Formula, Symmetry, Method, Formation enthalpy [eV/atom]
orthorhombic Au-Mg-Zn compound AuMg3Zn2, "Amm2, orthorhombic", DFT (LDA), -0.24
cubic sodium magnesium arsenide (NaMgAs), "F-43m, cubic", DFT (LDA), -0.58
rhombohedral Hf-Ir-Ni compound Hf2IrNi3, "R-3m, rhombohedral", SOGGA11, -0.62
orthorhombic Ti-Mo-Au compound Ti2MoAu, "Ama2, orthorhombic", DFT (PBEsol), -0.30